Simulation summary

Calculations on Y6PdAg5 (Cmmm) with DFT (r2SCAN) yield a wavelength of the dip in reflectivity of 390 nm and a R$_{min}$ at the reflectivity dip of 26 %.

With r2SCAN+rVV10, we obtain for C$_{14}$H$_{20}$FNOS (P2$_1$) a shear modulus of 5.0 GPa, an elastic modulus of 13.1 GPa, a Poisson's coefficient ν of 0.30, a mass density of 1.35 g/cm3, a bulk modulus of 11.0 GPa and an A$_U$ of 0.44.

With DFT (r2SCAN), we obtain for Ba2Pd5Ga3 (Ibam) an average volume per atom of 21.2 Å³ per atom.

Calculations on Al$_4$Pt$_2$LaSi (P4/nmm) with DFT (r2SCAN) yield a color coordinate L* of 73, a color coordinate a* of -2, a CIE b* of 1 and a CIELAB chroma C* of 2.

Calculations on Ba3As2 (P-3m1) with r2SCAN+rVV10 shifted to the HSE06 gap yield an index of refraction at 589 nm for light polarized perpendicular to the c-axis of 3.28 and a n$_c$(589 nm) of 2.98.

With DFT (r2SCAN), we obtain for GaAu$_6$Ag (P4/mmm) an interband ε$_2$ averaged over 800–2500 nm of 26.

With hybrid DFT (HSE06), we obtain for thomsenolite (NaCaAlF$_6$·H$_2$O) a theoretical energy gap of 9.09 eV.

Calculations on ZnPt$_2$Sr$_2$ (C2/c) with DFT (r2SCAN) yield a ρλ along the worst axis of 40.7 ×10⁻¹⁶ Ω m².

With r2SCAN+rVV10, we obtain for MgK$_3$Rb$_3$I$_8$ (R-3m) a main component V$_{zz}$ of the EFG tensor at Rb of 2.25 ×10²¹ V/m², an EFG asymmetry parameter η at the Rb site of 0.66, an abs(C$_Q$) for Rb of 7.25 MHz, a highest-frequency Rb NQR line of 3.88 MHz, a main component V$_{zz}$ of the EFG tensor at K of 0.86 ×10²¹ V/m² and an EFG asymmetry parameter η at the K site of 0.82.

Calculations on Na2Yb2B2TeO10 (P21/c) with DFT (r2SCAN) yield an average QTAIM charge of Na of 0.89 e, an average QTAIM charge of Yb of 2.23 e, an average QTAIM charge of B of 2.41 e, an average QTAIM charge of Te of 3.43 e and an average QTAIM charge of O of -1.45 e.

With r2SCAN+rVV10, we obtain for AlK$_3$Te$_3$ (P2$_1$/c) an elastic stiffness C11 of 28.5 GPa, an elastic stiffness C12 of 6.9 GPa, an elastic stiffness C13 of 15.8 GPa, an elastic stiffness C22 of 20.1 GPa, an elastic stiffness C23 of 10.6 GPa and an elastic stiffness C33 of 31.5 GPa.

Calculations on CuRb$_4$Sb$_2$Cl$_{12}$ (C2/m) with r2SCAN+U+rVV10 yield a magnetic moment of 0.00 Bohr magnetons per atom.

With DFT (r2SCAN), we obtain for AlGa$_2$La$_8$ (Immm) a mass density of 6.28 g/cm3.

With DFT (r2SCAN), we obtain for Sr3Pt2Si4 (C2/m) an elastic stiffness C46 of -5.7 GPa.

With DFT (r2SCAN), we obtain for Ga$_4$Ni$_4$Y$_3$ (Immm) a net magnetization of 0.026 T and a DOS spin polarization at E$_F$ of 5 %.

With DFT (r2SCAN), we obtain for Sr2IrZn3 (Fmmm) a wavelength of the dip in reflectivity of 580 nm and a R$_{min}$ at the reflectivity dip of 44 %.

With DFT (r2SCAN), we obtain for LaMgZn10 (Pmmm) a number of electrons in occupied 5d states per La atom of 3.3, a band center ε_5d − E$_F$ of occupied La states of -2.04 eV, a number of electrons in occupied 4f states per La atom of 0.2, a band center ε_4f − E$_F$ of occupied La states of -1.80 eV, a number of electrons in occupied 3d states per Zn atom of 10 and a band center ε_3d − E$_F$ of occupied Zn states of -7.77 eV.

Calculations on InSbTe$_2$ (P2$_1$/m) with r2SCAN+rVV10 yield a reflectivity for light of wavelength 450 nm of 65 %, a reflectivity for light of wavelength 550 nm of 65 %, a reflectivity for light of wavelength 633 nm of 69 % and a reflectivity for light of wavelength 650 nm of 70 %.

With r2SCAN+rVV10, we obtain for C28H28Cu2I2N6S2 (P-1) a number of electrons in occupied 2p states per N atom of 3.5, a N 2p-band center vs. VBM (occupied states) of -5.35 eV, a number of electrons in occupied 1s states per H atom of 0.7, a H 1s-band center vs. VBM (occupied states) of -6.82 eV, a number of electrons in occupied 3d states per Cu atom of 9.7 and a Cu 3d-band center vs. VBM (occupied states) of -0.98 eV.

Calculations on Zn$_5$AuPt$_4$ (P4/mmm) with DFT (r2SCAN) yield a ρλ along the worst axis of 12.9 ×10⁻¹⁶ Ω m².

Calculations on arsenic dioxide (AsO$_2$) (C2/c) with DFT (r2SCAN) yield a formation energy from the elements of -1.14 eV/atom. As measured, As2O4 (phase not stated) has a formation enthalpy of -734.8 kJ/mol, or -1.269 eV/atom (298 K).

Calculations on PaCoRbS$_3$ (Cmcm) with hybrid DFT (HSE06) yield a theoretical energy gap of 1.11 eV.

Calculations on Bi$_3$TlF$_{10}$ (Fm-3m) with hybrid DFT (HSE06) yield a theoretical minimum direct band gap of 5.83 eV, a theoretical fundamental gap including spin–orbit effects of 4.88 eV and a theoretical spin-orbit-corrected direct band-gap energy of 4.90 eV.

Calculations on Sc2PdPt (Fm-3m) with DFT (r2SCAN) yield a reflectivity for light of wavelength 450 nm of 19 %, a reflectivity for light of wavelength 550 nm of 45 %, a reflectivity for light of wavelength 633 nm of 60 % and a reflectivity for light of wavelength 650 nm of 63 %.

With DFT (r2SCAN), we obtain for YNaP₂S₆ (P1̄) a bulk modulus B$_0$ of 29 GPa.

With r2SCAN+rVV10, we obtain for Rb$_2$CaSe$_2$O$_6$ (R-3m) an average electron effective mass of 1.50 m_e.

With hybrid DFT (HSE06), we obtain for Mg2OS (Pmmn) a theoretical energy gap of 4.36 eV.

With r2SCAN+rVV10, we obtain for GeTa$_2$Te$_4$ (P2$_1$/c) a number of electrons in occupied 4s states per Ge atom of 1.5, a band center ε_4s − E$_F$ of occupied Ge states of -9.34 eV, a number of electrons in occupied 4p states per Ge atom of 2.7, a number of electrons in occupied 5d states per Ta atom of 4.1, a band center ε_5d − E$_F$ of occupied Ta states of -2.95 eV and a number of electrons in occupied 5s states per Te atom of 1.8.

With r2SCAN+U shifted to the HSE06 gap, we obtain for UPbLi$_2$Br$_8$ (P-1) a static refractive index n(0) of 1.87, an electronic dielectric constant of 3.50, an index of refraction n for 589 nm light of 1.92, a double refraction at long wavelengths of 0.086, a birefringence at 589 nm of 0.103 and an Abbe number (ν$_d$) of 21.

Calculations on C$_8$H$_3$NOS$_2$ (P2$_1$/c) with r2SCAN+SOC yield a spin splitting ΔE$_{VB}$ of 0.00 meV, a spin-splitting coefficient α$_{VB}$ of 0.00 eV Å, a spin-orbit-induced spin splitting in the conduction band of 0.00 meV and a k-linear conduction-band spin-splitting coefficient of 0.00 eV Å.

With DFT (r2SCAN), we obtain for AuIrLa$_3$ (Pnma) a N(E$_F$) of 0.97 per eV per atom.

Calculations on CoPO$_5$H (P-1) with hybrid DFT (HSE06) yield a theoretical minimum direct band gap of 2.10 eV.